{"compound": "Hf3ZrS6Se2", "space_group": "P3m1", "system": "neutral Hf vacancy (site 2 of 3), 48-atom cell, from the pure elements", "method": "r2SCAN+rVV10", "remark": "doubtful: it includes the strain energy of another functional's geometry", "E_form [eV]": 7.95}
{"compound": "rhombohedral chromium aluminum carbide (Cr2AlC)", "space_group": "R-3m", "system": "(11-20) facet, film 5.6 angstroms in thickness", "method": "LDA", "mean density of states in a window of roughly ±0.2 eV centred on E_F [states/eV per atom]": 0.912, "electron spin polarization in an energy window around E_F [%]": 33.26, "largest atomic spin magnetic moment [μB]": 2.730}
{"compound": "TiIrSi", "space_group": "P-62m", "method": "PET-MAD-S 1.6 (machine-learned potential)", "volume per atom [Å³/atom]": 14.4}
{"compound": "tetragonal PdAu4Ag4", "space_group": "I4/mmm", "system": "(100) facet, film 8.6 angstroms in thickness", "method": "EAM (force field)", "surface energy σ [J/m2]": 1.21}
{"compound": "cubic rhenium trioxide", "system": "S at the O position (SO), sublattice concentration 1/24", "method": "SOGGA", "remark": "doubtful: it includes the strain energy of another functional's geometry", "ΔE_sub [eV]": 3.59}
{"compound": "hexagonal Ti6SiC2", "space_group": "P-6", "method": "revTPSS", "computed VBM–CBM gap [eV]": 0.00}
{"compound": "tetragonal ZrRu2Si2", "space_group": "I4/mmm", "system": "neutral Si-site vacancy (VSi), pure-element reservoirs, 25-atom supercell", "method": "r2SCAN", "E_form [eV]": 3.69}
{"compound": "tetragonal CeOsSi3", "space_group": "I4mm", "system": "(100) facet, film 8.3 angstroms in thickness", "method": "PBEsol", "surface energy σ [J/m2]": 1.67}
{"compound": "tetragonal Ca3La4", "space_group": "I4/mmm", "method": "BLYP", "volume per atom [Å³/atom]": 41.0}
{"compound": "In3GaPSb3", "space_group": "R3m", "system": "(11-20) surface, 6.6 Å film", "method": "r2SCAN", "VBM depth below vacuum [eV]": 4.96}
{"compound": "orthorhombic BaAu2VSe4", "space_group": "I222", "system": "(010) facet, film 7.8 angstroms in thickness", "method": "PBEsol", "work function Φ [eV]": 4.60}
{"compound": "TiPt6Sn", "space_group": "P4/mmm", "system": "neutral Pt-on-Sn antisite, 32-atom cell", "method": "r2SCAN", "mean density of states in a window of roughly ±0.4 eV centred on E_F [states/eV per atom]": 0.550}
{"compound": "monoclinic niobium diarsenide (NbAs2)", "space_group": "C2/m", "system": "Cr at the Nb position (CrNb), doped with 16.7% chromium", "method": "HSE06", "remark": "doubtful: the moment doesn't fit the electron count, so bands are partly filled on this k-mesh", "computed HOMO-LUMO energy gap ΔE_HL [eV]": 0.000, "net magnetic moment of the simulation cell (spin only) [μB]": 1.506, "largest atomic spin magnetic moment [μB]": 2.944}
{"compound": "cubic VMo", "space_group": "Fd-3m", "system": "neutral vanadium-site vacancy (v_V), periodic cell with 32 atoms", "method": "r2SCAN", "mean density of states in a window of roughly ±0.4 eV centred on E_F [states/eV per atom]": 0.896}
{"compound": "rhombohedral Ba3NiO4", "space_group": "R-3c", "system": "Lu at the Ba position (LuBa), sublattice concentration 1/12", "method": "HSE06", "remark": "doubtful", "computed widest gap in the density of states around E_F [eV]": 2.300}
{"compound": "Ti2AlN MAX phase", "system": "As at the Al position (AsAl), sublattice concentration 1/8", "method": "mBEEF", "remark": "doubtful: it includes the strain energy of another functional's geometry", "ΔE_sub [eV]": -0.10}
{"compound": "Bi2In3SbTe9", "system": "free-standing 2D crystal", "method": "PBEsol", "remark": "doubtful", "VBM depth below vacuum [eV]": 5.24}
{"compound": "hexagonal Mg4Pt2GaGe", "space_group": "P-6m2", "method": "PBEsol", "elastic tensor component C33 [GPa]": 165.5, "elastic tensor component C44 [GPa]": 51.79, "Poisson's ratio (Voigt–Reuss–Hill average)": 0.249, "isotropic aggregate V_P [km/s]": 4.840, "transverse elastic wave velocity in the polycrystal [km/s]": 2.800, "Debye temperature from elastic wave velocities [K]": 356.1}
{"compound": "hexagonal Zr3In", "space_group": "P6_3/mmc", "system": "neutral Zr on the In site (ZrIn) (site 1 of 2), periodic cell with 32 atoms", "method": "HSE06", "remark": "doubtful: the average over energy may be far from the value at the Fermi level itself, and can even change the other way", "mean density of states in a window of roughly ±0.4 eV centred on E_F [states/eV per atom]": 0.742}
{"compound": "tetragonal NbCo3Al2", "space_group": "P4/mmm", "method": "LDA", "remark": "doubtful: it includes the strain energy of another functional's geometry", "formation energy from the elements [eV/atom]": -0.52}
{"compound": "tetragonal magnesium silicide (Mg2Si)", "space_group": "P4/nmm", "system": "(100) facet, film 8.3 angstroms in thickness", "method": "sX-LDA", "mean density of states in a window of roughly ±0.2 eV centred on E_F [states/eV per atom]": 0.181}
{"compound": "tetragonal Mg4Y5Zn", "space_group": "P4/mmm", "system": "(110) facet, film 10.3 angstroms in thickness", "method": "SevenNet-0 (machine-learned potential)", "surface energy σ [J/m2]": 0.66}
{"compound": "monoclinic Hf3Cu4Si4", "space_group": "C2/m", "system": "In at the Si position (InSi) (3-fold site), sublattice concentration 1/12", "method": "r2SCAN", "mean density of states in a window of roughly ±0.4 eV centred on E_F [states/eV per atom]": 0.362}
{"compound": "monoclinic Mg5La2Y", "space_group": "C2/m", "system": "Zr at the Y position (ZrY), sublattice concentration 1/4", "method": "r2SCAN", "ΔE_sub [eV]": 0.74}